First-principles data

[r²SCAN] monoclinic TiIrP (space group P2_1/m): absorption of a small sphere in water (400 to 700 nm) = 11 μm²/μm³, absorption of a small sphere in water (700 to 1350 nm) = 3.2 μm²/μm³
[r2SCAN+rVV10] orthorhombic InBi5 (space group Cmmm): absorption of a small sphere in water (400 to 700 nm) = 8.4 μm²/μm³, absorption of a small sphere in water (700 to 1350 nm) = 1.9 μm²/μm³
[r²SCAN] cubic HfNi4Ir (space group F-43m): absorption of a small sphere in water (400 to 700 nm) = 15 μm²/μm³, absorption of a small sphere in water (700 to 1350 nm) = 3.7 μm²/μm³
[r²SCAN] La2AgGa2 (space group C2/m): absorption of a small sphere in water (400 to 700 nm) = 20 μm²/μm³, absorption of a small sphere in water (700 to 1350 nm) = 5.8 μm²/μm³
[r²SCAN] orthorhombic Nb4Sn2C (space group Pbam): absorption of a small sphere in water (400 to 700 nm) = 13 μm²/μm³, absorption of a small sphere in water (700 to 1350 nm) = 4.9 μm²/μm³
[r²SCAN] La3Ag4Zn4 (space group Immm): absorption of a small sphere in water (400 to 700 nm) = 34 μm²/μm³, absorption of a small sphere in water (700 to 1350 nm) = 4.2 μm²/μm³
[r²SCAN] CaSc4S6 (space group Cmcm): absorption of a small sphere in water (400 to 700 nm) = 4.9 μm²/μm³, absorption of a small sphere in water (700 to 1350 nm) = 22 μm²/μm³
[r²SCAN] rhombohedral EuNi5In (space group R-3m): absorption of a small sphere in water (400 to 700 nm) = 19 μm²/μm³, absorption of a small sphere in water (700 to 1350 nm) = 4.3 μm²/μm³
[r²SCAN] orthorhombic Pd2Pt8Al (space group Immm): absorption of a small sphere in water (400 to 700 nm) = 13 μm²/μm³, absorption of a small sphere in water (700 to 1350 nm) = 2.5 μm²/μm³
[r²SCAN] cubic Ta3Al3C (space group Fd-3m): absorption of a small sphere in water (400 to 700 nm) = 12 μm²/μm³, absorption of a small sphere in water (700 to 1350 nm) = 4.3 μm²/μm³
[r²SCAN] tetragonal PdAg2Zn (space group P4/mmm): absorption of a small sphere in water (400 to 700 nm) = 22 μm²/μm³, absorption of a small sphere in water (700 to 1350 nm) = 3.9 μm²/μm³
[r²SCAN] Ca2Pd2Sn (space group C2/c): absorption of a small sphere in water (400 to 700 nm) = 28 μm²/μm³, absorption of a small sphere in water (700 to 1350 nm) = 5.8 μm²/μm³
[r²SCAN] tetragonal TaPt4Zn3 (space group P4/mmm): absorption of a small sphere in water (400 to 700 nm) = 17 μm²/μm³, absorption of a small sphere in water (700 to 1350 nm) = 4.2 μm²/μm³
[r²SCAN] orthorhombic CaPdSi (space group Imm2): absorption of a small sphere in water (400 to 700 nm) = 19 μm²/μm³, absorption of a small sphere in water (700 to 1350 nm) = 7.3 μm²/μm³
[r²SCAN] tetragonal Zr6AuAl (space group P4/mmm): absorption of a small sphere in water (400 to 700 nm) = 16 μm²/μm³, absorption of a small sphere in water (700 to 1350 nm) = 3.9 μm²/μm³
[r²SCAN] La3N2Se (space group P-3m1): absorption of a small sphere in water (400 to 700 nm) = 5.6 μm²/μm³, absorption of a small sphere in water (700 to 1350 nm) = 19 μm²/μm³
[r²SCAN] orthorhombic Nb6Mo5Zn (space group Immm): absorption of a small sphere in water (400 to 700 nm) = 10 μm²/μm³, absorption of a small sphere in water (700 to 1350 nm) = 3.1 μm²/μm³
[r²SCAN] tetragonal LaNiC (space group P4_2/mmc): absorption of a small sphere in water (400 to 700 nm) = 18 μm²/μm³, absorption of a small sphere in water (700 to 1350 nm) = 7.2 μm²/μm³
[r²SCAN] trigonal LaY2Rh3 (space group P-3m1): absorption of a small sphere in water (400 to 700 nm) = 19 μm²/μm³, absorption of a small sphere in water (700 to 1350 nm) = 6.7 μm²/μm³
[r²SCAN] orthorhombic Ag5As (space group Amm2): absorption of a small sphere in water (400 to 700 nm) = 18 μm²/μm³, absorption of a small sphere in water (700 to 1350 nm) = 3.7 μm²/μm³
[r²SCAN] orthorhombic Cr2CoRu (space group Pmmm): absorption of a small sphere in water (400 to 700 nm) = 9.3 μm²/μm³, absorption of a small sphere in water (700 to 1350 nm) = 4.3 μm²/μm³
[r²SCAN] monoclinic TaVGe4 (space group C2/m): absorption of a small sphere in water (400 to 700 nm) = 9.1 μm²/μm³, absorption of a small sphere in water (700 to 1350 nm) = 4.3 μm²/μm³
[r²SCAN] tetragonal Ti2VNi (space group P4/mmm): absorption of a small sphere in water (400 to 700 nm) = 13 μm²/μm³, absorption of a small sphere in water (700 to 1350 nm) = 4.5 μm²/μm³
[r2SCAN+rVV10] hexagonal InW3Te3 (space group P6_3/m): absorption of a small sphere in water (400 to 700 nm) = 7.0 μm²/μm³, absorption of a small sphere in water (700 to 1350 nm) = 1.2 μm²/μm³